Computed values

Calculations on cubic Rb3CrF6 [Fm-3m] with r2SCAN+U+rVV10 yield an E_form of -3.1 eV/atom.

With r2SCAN+rVV10, we obtain for monoclinic dibarium ferrite [C2/c] an E_form of -2.4 eV/atom.

Calculations on monoclinic Na2Li2TeO5 [C2/m] with r2SCAN+rVV10 yield an E_form of -1.8 eV/atom.

With r2SCAN, we obtain for Lu2O2(SeO3) [Cmc21] an E_form of -2.7 eV/atom.

With r2SCAN+rVV10, we obtain for cubic Li2CuSb [F-43m] an E_form of -0.5 eV/atom.

With r2SCAN+rVV10, we obtain for Cu2IO6 [C2/m] an E_form of -0.4 eV/atom.

Calculations on LiBF4 [I41/a] with r2SCAN0 yield an E_form of -3.2 eV/atom. Experimentally, LiBF4 (P3121) has a formation enthalpy of -1876 kJ/mol (298 K).

Calculations on RbAlF4 [P4/mmm] with r2SCAN yield an E_form of -3.6 eV/atom.